First-principles data

CsRbPdH2 (R3m)
functional: AM05
volume: 30.7 Å³/atom

Hg2Zn4S5Se (#160)
functional: r2SCAN+D3(BJ)+SOC
computed smallest direct gap: 0.913 eV

HfSiC2 (#186)
functional: GLLB-SC
hole mass (harmonic mean over directions): 0.628 m_e

Li2AgSn (#225)
functional: DFT-LDA
computed band gap: 0.00 eV

InGa4P5 (#44)
functional: r²SCAN
lowest optical phonon at the zone centre (negative if imaginary): 70.51 cm⁻¹
mean lattice thermal conductivity at 300 K: 44.54 W/(m K)
mean lattice thermal conductivity at 300 K with a single isotope of each element: 46.45 W/(m K)

anti-La2O3-type Mg3Sb2, +0.5% [0001] uniaxial strain
functional: GGA-PBEsol
remark: doubtful
lattice thermal conductivity along the c axis at 300 K: 1.932 W/(m K)
observed: Mg3Sb2 (P-3m1): thermal conductivity = 1.4 W/(m K) (300 K, lattice part, p-type, approximate)

europium dicarbide (#139)
functional: r²SCAN
density of states within about 0.2 eV of the Fermi level: 1.536 states/eV per atom
mean Fermi velocity: 0.809 10⁵ m/s
spin polarisation near the Fermi level: 93.32 %
largest spin moment on one atom: 6.568 μB

CaLi2In (Fm-3m)
functional: optB88-vdW
density of states within about 0.2 eV of the Fermi level: 0.676 states/eV per atom
mean Fermi velocity: 3.974 10⁵ m/s

CuAlSSe (#9)
functional: SevenNet-0 (machine-learned potential)
shear modulus (Hill average): 25.64 GPa
Young's modulus (Hill average): 68.36 GPa
highest zone-centre vibration of the computed cell: 388.0 cm⁻¹
Poisson's ratio (Hill average): 0.333
longitudinal speed of sound in a polycrystal: 4.995 km/s
transverse speed of sound in a polycrystal: 2.498 km/s

NbRuNiAl (I-4m2), at 4 GPa
functional: r²SCAN
remark: without LO-TO splitting
highest zone-center phonon: 350 cm-1

AuIn2Sn2Sb (#166)
functional: DFT-LDA
formation energy: -0.05 eV/atom

CdHfN2 (#166)
functional: GGA-PBEsol
remark: doubtful: two programs disagree under PBEsol
static dielectric constant: 65.8